binding of C8H4O4²⁻ to [Ga(H2O)6]³⁺ in water to give [Ga(C8H4O4)(H2O)4]⁺ and 2 H2O, ligand, in any protonation state: phthalate by PBE0-D3(BJ)/SMD//B3LYP-D4 with no outer waters (remark: the same calculation in ωB97M-V/SMD missed its lab check; the method's mean absolute error on like measurements is 10.0 log units) → binding constant expressed as log10 K at 25 °C 21.4
a-In-Ga-O (cation ratio In:Ga = 1:5), O atom (bonded to 1 In and 2 Ga at 1.83 to 2.10 Å), melt-quench model no. 4, without defects by r2SCAN (remark: such values missed their lab check; a learned potential made the glass) → oxygen-17 quadrupolar coupling C_Q 5.72 MHz, η (EFG) 0.33
the reaction Ru(Me-amd)2(CO)2* → Ru(CH3NC(CH3)NCH2)(Me-amd)(CO)2* + H* on Ru(0001) precovered with 1.9 Me-amd per nm², 1.59 nm² cell, Me-amd: N,N'-dimethylacetamidinate by harmonic transition-state theory on rev-vdW-DF2 (remark: this method missed its lab check on clean surfaces' barriers; may be too fast, as any rise to the separated fragments isn't counted) → decadic logarithm of the forward rate coefficient in s⁻¹ at 200 °C 9.7, decadic logarithm of the forward rate coefficient in s⁻¹ at 300 °C 10.3, decadic logarithm of the forward rate coefficient in s⁻¹ at 400 °C 10.7, log10 of the reactive sticking coefficient at 300 °C, neglecting site blocking by the layer 0.0
monoclinic HfO2 (P21/c), F on O's site next to Si on Hf's site, charge 0, spin 1/2, on the O site with 3 Hf at a mean 2.08 Å, about C1 symmetry, nucleus: Hf with 7 O at 2.03 to 2.24 Å, 3.48 Å from the atom with the most spin by DD-PBE0 on HSE06 geometries → atomic spin population (Voronoi partitioning) 0.006 electrons
diamond-cubic Ge (Fd-3m), N at a substitutional site neighboring Al at a substitutional site, overall spin moment 1 μB when the defect charge is -1, 0 μB when it is -2 by DD-r2SCAN (remark: one charge is never the lowest (negative U); the carrier changes its orbital on the way; such barriers missed their lab check, and real ones can be far lower) → classical thermal barrier for electron capture from the 1D configuration-coordinate model, starting charge state -1 0.00 eV, Marcus barrier for electron capture in charge state -1 0.01 eV, Marcus activation energy for hole capture by the defect in charge state -2 0.04 eV
a-In-Ga-O (cation ratio In:Ga = 1:2), O atom (bonded to 2 In and 1 Ga; to 1 In and 2 Ga without the defect; 3.30 Å from the defect) at an O vacancy with one H 4.3 Å away (charge +1; as H on metal; the missing O was bonded to 1 In and 2 Ga; the metals nearest to the vacant site are Ga at 1.9 Å, In at 2.0 Å, Ga at 2.3 Å, In at 2.9 Å and Ga at 3.5 Å) by r2SCAN (remark: such values missed their lab check; a learned potential made the glass) → oxygen-17 quadrupolar coupling C_Q 5.39 MHz, η (EFG) 0.72
gaseous Cu(Me-amd)2⁺, triplet, cation of: bis(N,N'-dimethylacetamidinato)copper by B2GP-PLYP-D3(BJ)//ωB97X-D3(BJ) (remark: the singlet is spin-contaminated, so the true gap is probably about twice this; a ground state's spin is unsure) → E(singlet) − E(triplet) 0.10 eV
loss of H⁺ and H2O from [Sn(C2H4O2)(OH)(H2O)2]⁺ to give [Sn(C2H3O2)(OH)(H2O)] in water, ligand, in any protonation state: acetate by r2SCAN-D4/SMD//B3LYP-D4 with no outer waters and a literature proton hydration energy (remark: the same calculation in ωB97M-V/SMD missed its lab check; the method's mean absolute error on like measurements is 4.0 log units) → acid ionization constant (pK_a) at 25 °C 0.4
adsorbate-free W(110), Ga atom (bonded to 3 C, and to 3 W of the surface) of intact adsorbed GaMe3, adsorbate coverage of 0.88 per nm² by r2SCAN ΔSCF on r2SCAN+rVV10 geometries (remark: not checked against measurements; at best metastable, as a reacted form is lower) → work-function-corrected Ga 2p3/2 core-level shift relative to Ga bonded to 3 C in gaseous GaMe3 (adsorbate-free surface Φ added) -2.11 eV, initial-state part of the Ga 2p3/2 shift (relative to Ga bonded to 3 C in gaseous GaMe3, after adding the adsorbate-free surface's work function) 0.97 eV, final-state (screening) part of the Ga 2p3/2 shift (relative to Ga bonded to 3 C in gaseous GaMe3, after adding the adsorbate-free surface's work function) -3.08 eV
MgO (Fm-3m), Sc on Mg's site next to a vacancy of O, in its lowest form at each charge by DD-r2SCAN (remark: not checked against measurements) → V_rel (q = 0) 7.7 Å3
Ge DB (Ge_2Si back-bonded) near SiO2/relaxed Si0.25Ge0.75(001), 0.5 Å into the Si0.25Ge0.75 from interface 2, total charge 0, reaction: Ge-H + H′2 → Ge-H′ + HH′ by HISS (remark: one path at one site in one model; the same calculation in HSE06 missed its lab check) → forward activation energy 3.18 eV, activation energy for the reverse reaction, Ea,r 2.52 eV, total-energy change from initial to final state 0.65 eV
rhombohedral LaAlO3 (R-3c), Bi on Al's site, net spin 0 μB at charge +2 and 1 μB at charge +1 by r2SCAN + one-dimensional multiphonon theory with HSE06 coupling (remark: one charge is never the lowest (negative U); such values missed their lab check badly, and real capture can be far faster) → direct NMP hole capture cross section, 300 K, charge state +1 2.2e-19 cm²
diamond (Fd-3m) with Ge on 3.12% of the C sites (5.5×10²¹ cm⁻³), periodic array of neutral dopants, at the undoped r2SCAN lattice, no spin-orbit coupling by HSE06 on r2SCAN geometries (remark: not checked against measurements) → free-carrier-to-dopant ratio n_free/N_dop (carriers in host bands) 0.00, calculated undoped host band gap 5.296 eV, energy separation of filled and empty bands in the doped crystal at the calculated k-points 4.932 eV
Ho-doped m-HfO2 (P21/c), 12.5 cat% Ho, with 3.12% compensating O vacancies, fully relaxed, single Hf28Ho4O62 SQS by PBEsol (remark: not checked against measurements) → pseudocubic short-axis length 5.145 angstrom, intermediate-length cell edge in the pseudocubic setting 5.195 angstrom, longest pseudocubic lattice parameter 5.302 angstrom
decomposition of surface-bound MoO2Br2 to surface-bound MoOBr2 and O on Mo(110) with 10.7 coadsorbed CO per nm², in-plane cell area 1.12 nm² by harmonic transition-state theory on r2SCAN+rVV10//rev-vdW-DF2 (remark: the same calculation in rev-vdW-DF2 missed its lab check on clean surfaces' barriers; the saddle has no imaginary mode on a rigid slab; any barrier to entering the layer is left out; may be too fast, as any rise to the separated fragments isn't counted; further bonds break past the saddle) → log10 of the reactive sticking coefficient at 300 °C, neglecting site blocking by the layer 0.0
a-In–Ga–Zn–O with cation ratio In:Ga:Zn = 1:2:1, In atom (bonded to 6 O; 2.70 Å from the defect) at interstitial H (charge -1; as a hydroxyl; nearest metals Zn at 2.2 Å, Ga at 2.2 Å, In at 2.7 Å, Zn at 2.8 Å and Ga at 3.1 Å) by r2SCAN (remark: not checked against measurements; a learned potential made the glass; metals trap two of the electrons, and in HSE06 such forms are almost never as stable as charge +1; without the cell's charged background, about 0.2 eV higher per unit of positive charge; with the core hole its sign may differ) → In 1s BE shift (initial state only) vs. mean In BE of the defect-free film 0.57 eV, In 1s binding energy shift without final-state effects, relative to the same atom in the absence of the defect -0.12 eV